DFT results

| Formula | Case | Functional | Remark | Result |
|---|---|---|---|---|
| Ru(0001), with a quarter layer of O in hcp hollows (2×2) | reaction HfCp(NMe2)3 → C11H22HfN3* + H* (by C-H scission, on the surface's metal atoms; HfCp(NMe2)3 = (cyclopentadienyl)tris(dimethylamido)hafnium), 1.01 nm² cell, gas at 10 Pa | transition-state theory on optB88-vdW//r²SCAN+rVV10 | r2SCAN+rVV10 missed its lab check on sticking probabilities; assumes that the H is carried off; crowded by its periodic images; the adsorbed molecule has a nearly broken bond; with estimated vibrations | log10 of the site-normalised net rate (s⁻¹) at 150 °C, parallel reactions not considered 4.1; log10 of the site-normalised net rate (s⁻¹) at 250 °C, parallel reactions not considered 4.1; log10 of the site-normalised net rate (s⁻¹) at 350 °C, parallel reactions not considered 4.0; log10 of the site-normalised net rate (s⁻¹) at 450 °C, parallel reactions not considered 4.0 |
| amorphous HfO2 with 6.7 OH/nm² | reaction O-H* + ZnEt2 → O-ZnEt* + C2H6 (ZnEt2 = diethylzinc) at a full inhibitor layer of aniline (bound by aniline + OH* → C6H6N* + H2O; 4.2 per nm²), 1.19 nm² cell, gas at 10 Pa | transition-state theory on r²SCAN+rVV10 | not checked against measurements; one patch of a glass that a learned potential made; with estimated vibrations | log10 of the site-normalised net rate (s⁻¹) at 150 °C, parallel reactions not considered -9.7; log10 of the site-normalised net rate (s⁻¹) at 250 °C, parallel reactions not considered -8.2; log10 of the site-normalised net rate (s⁻¹) at 350 °C, parallel reactions not considered -7.2 |
| clean Cu(111) | reaction [C2H3O2]* + CoCp(CO)2 → [C2H3O2]Co(C5H5)(CO)* + CO (CoCp(CO)2 = dicarbonyl(cyclopentadienyl)cobalt) at a full inhibitor layer of acetic acid (bound by AcOH → C2H3O2* + ½ H2; 6.7 per nm²), 1.48 nm² cell, gas at 10 Pa | transition-state theory on optB88-vdW//r²SCAN+rVV10 | not checked against measurements; its electronic state is in doubt; with estimated vibrations | log10 of the site-normalised net rate (s⁻¹) at 150 °C, parallel reactions not considered -14.6; log10 of the site-normalised net rate (s⁻¹) at 250 °C, parallel reactions not considered -12.0; log10 of the site-normalised net rate (s⁻¹) at 350 °C, parallel reactions not considered -10.1 |
| clean TiN(100) surface | reaction [C12H28NSi]* + Ru(EtCp)2 → EtCp* + [C12H28NSi]Ru(EtCp)* (Ru(EtCp)2 = bis(ethylcyclopentadienyl)ruthenium) at a full inhibitor layer of (dimethylamino)dimethyl(octyl)silane (bound by SiMe2(nOct)(NMe2) → SiC12H28N* + ½ H2; 1.1 per nm²), 1.78 nm² cell, gas at 10 Pa | transition-state theory on r²SCAN+rVV10 | not checked against measurements; from a constrained structure, not a true saddle; its electronic state is in doubt; the final products' energy is unknown; with estimated vibrations | log10 of the site-normalised net rate (s⁻¹) at 150 °C, parallel reactions not considered -56.9; log10 of the site-normalised net rate (s⁻¹) at 250 °C, parallel reactions not considered -46.2; log10 of the site-normalised net rate (s⁻¹) at 350 °C, parallel reactions not considered -38.9 |
| amorphous SiO2 with 4.1 OH per nm² | reaction O-H* + Ru(tmm)(CO)3 → O-Ru(CO)3(tmm·H)* (Ru(tmm)(CO)3 = tricarbonyl(trimethylenemethane)ruthenium) at a full inhibitor layer of benzoic acid (bound by PhCOOH + OH* → C7H5O2* + H2O; 3.4 per nm²), less one molecule per cell,, 1.45 nm² cell, gas at 10 Pa | transition-state theory on HSE06-D3(BJ)//r²SCAN+rVV10 | not checked against measurements; one patch of a glass that a learned potential made; the product can fall back, so it assumes a further step that takes 1 s; the slab has a lower form; with estimated vibrations | log10 of the site-normalised net rate (s⁻¹) at 150 °C, parallel reactions not considered -23.8; log10 of the site-normalised net rate (s⁻¹) at 250 °C, parallel reactions not considered -22.0; log10 of the site-normalised net rate (s⁻¹) at 350 °C, parallel reactions not considered -20.8 |
| clean W(110) | reaction HfCp(NMe2)3 → C11H22HfN3* + H* (by C-H scission; HfCp(NMe2)3 = (cyclopentadienyl)tris(dimethylamido)hafnium) at a full inhibitor layer of aniline (bound by aniline → C6H6N* + ½ H2; 2.7 per nm²), 1.48 nm² cell, gas at 10 Pa | transition-state theory on rev-vdW-DF2//r²SCAN+rVV10 | not checked against measurements; a product has no bond to the surface, and might desorb; assumes that the H is carried off; with estimated vibrations | log10 of the site-normalised net rate (s⁻¹) at 150 °C, parallel reactions not considered -11.4; log10 of the site-normalised net rate (s⁻¹) at 250 °C, parallel reactions not considered -10.6; log10 of the site-normalised net rate (s⁻¹) at 350 °C, parallel reactions not considered -10.0 |